Computed values

At the revPBE level, SnGeSi4 [P3m1, #156] (remark: doubtful: the gap is so narrow that the bands may be inverted) shows a conduction-band effective mass of 0.29 m_e.

According to PET-OMat-S (machine-learned potential), RuPtGeSi [P2_1, #4] has a G_Hill of 41.53 GPa, a Young's modulus E in the Hill approximation of 109.9 GPa, a ν (Hill average) of 0.324, a longitudinal sound speed in the polycrystalline material of 3.852 km/s, a S-wave velocity of the polycrystalline material of 1.968 km/s and an elastic-constant Debye temperature TD of 264.0 K.

According to DFT-LDA, VMoSe4 [P-6m2, #187] (remark: doubtful: it includes the strain energy of another functional's geometry) has an E_f of -0.70 eV per atom.

At the r²SCAN level, ordered Hg0.5Zn0.5S [Cm, #8] (+1.5% biaxial strain in the (010) plane, other dimensions held) shows a mean distance to the closest neighbouring atom of 2.435 angstrom, a minimum first-shell distance around S of 2.367 angstrom and a d_max from S to its first coordination shell of 2.584 angstrom.